First-principles data

crystal & symmetry & observed & functional & result \\
\hline
NbScCa$_2$O$_6$ & #14 & - & r²SCAN & ρ 4.28 g/cm^3; energy relative to competing phases -25 meV per atom; cohesive energy of the solid 6.59 eV/atom \\
VCrO$_3$ & #161 & - & r²SCAN+U & ρ 5.05 g/cm^3; energy relative to competing phases 3 meV per atom \\
IrS2 & Pbcn & IrS2 (Pnma): density 8.43 g/cm³ (300 K), cohesive energy 4.77 eV per atom & r²SCAN & ρ 8.50 g/cm^3; energy relative to competing phases 109 meV per atom; cohesive energy of the solid 4.76 eV/atom; density of states at the Fermi level 0.64 per eV per atom \\
NaY3Zn2Bi4 & P63/mmc & - & r²SCAN & ρ 7.53 g/cm^3; energy relative to competing phases 67 meV per atom; cohesive energy of the solid 3.25 eV/atom; density of states at the Fermi level 0.13 per eV per atom \\
Ba2EuMg3Cu3 & Amm2 & - & GGA-PBE & ρ 4.66 g/cm^3; energy relative to competing phases 43 meV per atom; cohesive energy of the solid 2.38 eV/atom; density of states at the Fermi level 0.85 per eV per atom \\
cubic TaBiBa$_2$O$_6$ & #225 & - & r²SCAN+rVV10 & ρ 8.01 g/cm^3; energy relative to competing phases 22 meV per atom; cohesive energy of the solid 6.06 eV/atom \\
Pa3RhPt2P3 & P-6m2, no. 187 & - & r²SCAN & ρ 12.64 g/cm^3; energy relative to competing phases -1 meV per atom; cohesive energy of the solid 6.36 eV/atom; density of states at the Fermi level 0.68 per eV per atom \\
PdMn$_2$LaO$_6$ & #71 & - & r²SCAN & ρ 6.87 g/cm^3; energy relative to competing phases 67 meV per atom; cohesive energy of the solid 5.35 eV/atom; density of states at the Fermi level 0.11 per eV per atom \\
GaCoCe & #62 & - & r²SCAN & ρ 8.30 g/cm^3; energy relative to competing phases 94 meV per atom; cohesive energy of the solid 4.27 eV/atom; density of states at the Fermi level 0.57 per eV per atom \\
Sr2CrMoO6 & Fm-3m & - & GGA-PBE & ρ 5.74 g/cm^3; cohesive energy of the solid 5.71 eV/atom; density of states at the Fermi level 0.18 per eV per atom \\
NbSe$_2$Cl$_2$ & #2 & - & GGA-PBE & ρ 3.84 g/cm^3; energy relative to competing phases 12 meV per atom; cohesive energy of the solid 3.99 eV/atom \\
FeLi$_3$O$_4$ & #15 & - & r²SCAN+U & ρ 3.58 g/cm^3; energy relative to competing phases 7 meV per atom \\
BaHfS3 & Pnma & - & r²SCAN & ρ 5.55 g/cm^3; energy relative to competing phases -23 meV per atom; cohesive energy of the solid 5.59 eV/atom \\
CuBi$_2$CsSe$_4$ & #36 & - & GGA-PBE & ρ 6.25 g/cm^3; energy relative to competing phases 28 meV per atom; cohesive energy of the solid 3.01 eV/atom \\
CsNiBr3 & Pm-3m & - & r²SCAN+rVV10 & ρ 5.20 g/cm^3; energy relative to competing phases 77 meV per atom; cohesive energy of the solid 3.23 eV/atom \\
AlHg$_4$Br$_4$ & #2 & - & r²SCAN+D4 & ρ 6.82 g/cm^3 \\
2H-BaCoO3 & P63/mmc & density 6.1 g/cm³ (BaNiO3 type) & r²SCAN & ρ 6.22 g/cm^3; energy relative to competing phases -61 meV per atom; cohesive energy of the solid 5.11 eV/atom; density of states at the Fermi level 0.50 per eV per atom \\
CuCl$_2$ & #58 & CuCl2 (C2/m): cohesive energy 2.85 eV per atom (heats of formation); CuCl2 (monoclinic, C2/m): density 3.4 g/cm³ (298 K) & r²SCAN+rVV10 & ρ 3.52 g/cm^3; energy relative to competing phases 7 meV per atom; cohesive energy of the solid 3.05 eV/atom \\
BaVTe3 & P63/mmc, no. 194 & - & GGA-PBE & ρ 6.02 g/cm^3; energy relative to competing phases 96 meV per atom; cohesive energy of the solid 3.73 eV/atom; density of states at the Fermi level 0.54 per eV per atom \\
GaLa$_2$Ge$_2$ & #38 & - & LDA & ρ 7.02 g/cm^3; density of states at the Fermi level 0.70 per eV per atom \\
Zn3As2 & Pn-3m & Zn3As2 (phase not stated): density 5.6 g/cm³ & HSE & ρ 5.60 g/cm^3; energy relative to competing phases 196 meV per atom \\
BaSrHf2N4 & P4mm & - & r²SCAN+rVV10 & ρ 7.73 g/cm^3; energy relative to competing phases 14 meV per atom; cohesive energy of the solid 6.24 eV/atom \\
AgErP$_2$Se$_6$ & #163 & - & r²SCAN+rVV10 & ρ 5.35 g/cm^3; energy relative to competing phases -26 meV per atom \\
orthorhombic CuGeO3 & Pmma & density 5.11 g/cm³ & r²SCAN+rVV10 & ρ 5.23 g/cm^3; energy relative to competing phases 64 meV per atom; cohesive energy of the solid 4.72 eV/atom \\
PbNaCsO$_3$ & #15 & - & r²SCAN+rVV10 & ρ 6.33 g/cm^3; energy relative to competing phases 42 meV per atom; cohesive energy of the solid 3.70 eV/atom \\
Hg$_3$AsSe$_4$I & #186 & - & r²SCAN+D4 & ρ 6.47 g/cm^3 \\
Cs4CrAgAs3 & Pm & - & r²SCAN+rVV10 & ρ 4.69 g/cm^3; energy relative to competing phases 22 meV per atom; cohesive energy of the solid 2.62 eV/atom \\
Ni$_2$Si$_3$ & #164 & - & LDA & ρ 5.51 g/cm^3; density of states at the Fermi level 0.46 per eV per atom \\
C15 Be$_2$Nb & - & density 5.279 g/cm³ (X-ray density) & r²SCAN & ρ 5.29 g/cm^3; energy relative to competing phases 20 meV per atom; density of states at the Fermi level 0.46 per eV per atom \\
černýite (SnCdCu$_2$S$_4$) & - & density 4.77 g/cm³ (tetragonal, calculated from X-ray cell) & r²SCAN+rVV10 & ρ 4.83 g/cm^3; energy relative to competing phases 5 meV per atom; cohesive energy of the solid 3.70 eV/atom \\
VO & #12 & VO (Fm-3m): density 5.92 g/cm³ (crystal contains vacancies, below X-ray density, mass and volume) & r²SCAN+U & ρ 5.20 g/cm^3; density of states at the Fermi level 0.11 per eV per atom \\
K2Fe2MoO5 & C2 & - & r²SCAN+U & ρ 4.86 g/cm^3; energy relative to competing phases 197 meV per atom \\